{"formula": "orthorhombic LiBaYS3", "sg": "Cmcm", "xc": "r2SCAN with spin–orbit coupling", "hole-band spin splitting [meV]": 0.00, "valence-band spin-splitting strength αv [eV Å]": 0.00, "magnitude of the conduction-band spin splitting [meV]": 0.00, "coefficient α of the linear-in-k spin splitting in the conduction band [eV Å]": 0.00}
{"formula": "orthorhombic C4H9FNO3P", "sg": "P212121", "xc": "r2SCAN with spin–orbit coupling", "hole-band spin splitting [meV]": 0.00, "magnitude of the conduction-band spin splitting [meV]": 0.00}
{"formula": "triclinic C26H24CdF2N8O10", "sg": "P-1", "xc": "r2SCAN with spin–orbit coupling", "hole-band spin splitting [meV]": 0.00, "valence-band spin-splitting strength αv [eV Å]": 0.00, "magnitude of the conduction-band spin splitting [meV]": 0.00, "coefficient α of the linear-in-k spin splitting in the conduction band [eV Å]": 0.00}
{"formula": "ZnSiTeO6", "sg": "P-31c", "xc": "r2SCAN with spin–orbit coupling", "hole-band spin splitting [meV]": 0.00, "valence-band spin-splitting strength αv [eV Å]": 0.00, "magnitude of the conduction-band spin splitting [meV]": 0.00, "coefficient α of the linear-in-k spin splitting in the conduction band [eV Å]": 0.00}
{"formula": "orthorhombic RbSi3As3", "sg": "Pbam", "xc": "r2SCAN with spin–orbit coupling", "hole-band spin splitting [meV]": 0.00, "valence-band spin-splitting strength αv [eV Å]": 0.00, "magnitude of the conduction-band spin splitting [meV]": 0.00, "coefficient α of the linear-in-k spin splitting in the conduction band [eV Å]": 0.00}
{"formula": "tetragonal barium diuranate", "sg": "I41/amd", "xc": "r2SCAN with spin–orbit coupling", "hole-band spin splitting [meV]": 0.00, "valence-band spin-splitting strength αv [eV Å]": 0.00, "magnitude of the conduction-band spin splitting [meV]": 0.00, "coefficient α of the linear-in-k spin splitting in the conduction band [eV Å]": 0.00}
{"formula": "monoclinic Li5ReO6", "sg": "C2/m", "xc": "r2SCAN with spin–orbit coupling", "hole-band spin splitting [meV]": 0.00, "valence-band spin-splitting strength αv [eV Å]": 0.00, "magnitude of the conduction-band spin splitting [meV]": 0.00, "coefficient α of the linear-in-k spin splitting in the conduction band [eV Å]": 0.00}
{"formula": "trigonal Tl3SrCd2F9", "sg": "P-3m1", "xc": "r2SCAN with spin–orbit coupling", "hole-band spin splitting [meV]": 0.00, "valence-band spin-splitting strength αv [eV Å]": 0.00, "magnitude of the conduction-band spin splitting [meV]": 0.00, "coefficient α of the linear-in-k spin splitting in the conduction band [eV Å]": 0.00}